Computed values

[r2SCAN+U+rVV10] ZrTiI₆ in C2/m: average volume per atom = 38.2 A^3/atom
[HSE06 hybrid DFT] SrUO4 in R-3m: calculated direct band gap = 3.89 eV, calculated band gap with SOC = 3.37 eV, calculated SOC-corrected minimum direct gap = 3.64 eV
[r2SCAN meta-GGA] calcium dioxide in Cmcm: crystallographic density D_x = 2.85 g/cc [lab value: CaO2 (I4/mmm): density = 3.23 g/cm³]
[r2SCAN+rVV10] Cs3BeBr5 in I4/mcm: modulus of elasticity in shear = 9.0 GPa, E = 22.6 GPa, Poisson ratio (ν) = 0.25, crystallographic density D_x = 4.11 g/cc, K = 15.2 GPa, A_U = 0.36